* tetragonal NbZn₇Se₈ (space group P4̄m2), distant pair: PBEsol (remark: doubtful: the moment doesn't fit the electron count, so bands are partly filled on this k-mesh) computed largest spacing between adjacent energy levels near the Fermi level 1.089 eV, computed energy gap between occupied and unoccupied states 0.000 eV
* Rh2Al2Si (space group P-3m1): LDA DOS near EF (about ±0.4 eV) 0.393 states/eV per atom
* trigonal Ir₂CoAl (space group P3m1): r²SCAN (remark: doubtful) average volume per atom 13.5 Å³/atom
* HgZn4Te5 (space group Imm2), (100) surface, 4.3 Å film: r²SCAN VBM depth below vacuum 5.54 eV
* BaCa7Pb16 (space group Pm): HSE06 average volume per atom 32.0 Å³/atom
* tetragonal LaTiAlGe₂ (space group I4̄m2), molybdenum substituting for titanium (Mo_{Ti}), 1/5 substitution: HSE06 DOS near EF (about ±0.4 eV) 0.458 states/eV per atom
* orthorhombic YScGa (space group Pnma): r²SCAN average volume per atom 23.7 Å³/atom
* GdPt₂In, (101̄0)-oriented slab, around 8 angstroms thick, outermost gadolinium swapped out for yttrium: PBEsol electron work function 3.98 eV